Calculated properties

Crystal & Symmetry & System & Method & Remark & Result \\
\hline
Nb4O5 & P4_2/nmc & Sb at the Nb position, sublattice concentration 1/16 & r2SCAN+rVV10 & - & substitution energy 4.23 eV \\
Li2CrO4 & R-3 & - & HSE06 hybrid DFT & - & theoretical widest gap near the Fermi level 4.551 eV; theoretical gap between filled and empty levels 4.551 eV \\
Zr4Al & I4/m & (110) surface, 19.8 Å film & DFT (PBEsol) & - & density of states within about 0.2 eV of the Fermi level 1.317 states/eV per atom \\
Fe3Pt & - & (100) thin film, approx. thickness 7 Å, Mn instead of the outermost Fe & HSE06 hybrid DFT & - & theoretical band gap 0.00 eV \\
BaInVF6 & P3m1 & neutral He interstitial, calculated in a cell of 27 atoms & DFT (PBEsol) & - & net spin moment of the cell 6 μB; largest spin moment on one atom 1.608 μB \\
Pt4ZnAl3 & I4/mmm & - & PET-MAD-S 1.6 (machine-learned potential) & - & volume 14.4 Å³ per atom \\
MgTiTa(110) surface & P4/nmm & t_film = 9.2 Å & r2SCAN meta-GGA & - & surface energy 1.76 J/m² \\
CdSnCl6 & R-3 & neutral Sn interstitial, 32-atom cell, from the pure elements & HSE06 hybrid DFT & doubtful: it includes the strain energy of another functional's geometry & defect formation energy 0.46 eV \\
Au5Sn & R32 & - & DFT-LDA & - & density of states within about 0.4 eV of the Fermi level 0.285 states/eV per atom \\
Co2Ni2Cu(10-10) surface & P-3m1 & t_film = 6.4 Å & DFT (PBEsol) & - & work function 4.55 eV \\
Pd5Cu4(101) surface & I4/mmm & t_film = 10.1 Å & r2SCAN+SOC & - & density of states within about 0.2 eV of the Fermi level 0.871 states/eV per atom \\
double perovskite MgLa2ZrO6 & - & Sc at the Zr position, sublattice concentration 1/4 & DFT (PBEsol) & - & net spin moment of the cell 0.958 μB; largest spin moment on one atom 0.075 μB \\